Calculated properties

BaCo2N2 in I4/mcm; r²SCAN; enthalpy of formation -0.37 eV atom⁻¹
TlCuFe2Se2S2 in P2; r²SCAN; maximum local magnetic moment 3.21 Bohr magnetons; μ_0M_s 0.00 T; FM stabilisation energy against the most favourable competing order -460 meV per magnetic atom
Mn2TiWO6 in P21/c; r²SCAN+U; B_0 205 GPa
Rb4AgCuAuF11 in No. 131; r²SCAN+U; enthalpy of formation -2.18 eV atom⁻¹
Cs3FeI2Br3F in No. 7; r²SCAN+U; enthalpy of formation -1.64 eV atom⁻¹
Ca2ThTe4 in No. 65; r²SCAN+rVV10; atomic volume 36.4 Å^3/atom
DyPtAu in No. 62, (001) surface plane; r²SCAN; surface energy γ 1.30 J/m^2
LiMo3Se3 in P-3; r²SCAN+rVV10; enthalpy of formation -0.68 eV atom⁻¹
ordered Sc0.25Al0.75N in No. 221; HSE06; calculated E_gap 3.41 eV
NiCr2S4 in No. 12; r²SCAN; enthalpy of formation -0.89 eV atom⁻¹
CaMgPb in P4/nmm; r²SCAN; net magnetization 0.00 μB/atom
BeSi2Sb2 in R-3m; r²SCAN+rVV10; calculated E_gap 0.00 eV
NiO2 (nickel dioxide) in No. 58; r²SCAN; mass per unit volume 5.89 g/cc; atomization energy per atom 4.23 eV atom⁻¹; DOS at the Fermi level 0.212 per eV per atom
RbIn3Al4Se8 in No. 1; r²SCAN+rVV10; atomic volume 27.3 Å^3/atom
CaMg3Cd2Bi2Sb2 in No. 10; r²SCAN; atomic volume 28.5 Å^3/atom
CoAlCrBSe6 in No. 1; r²SCAN+rVV10; mass per unit volume 5.05 g/cc; decomposition energy ΔE_d (compound minus competing phases) 91 meV/atom; atomization energy per atom 4.03 eV atom⁻¹; DOS at the Fermi level 0.33 per eV per atom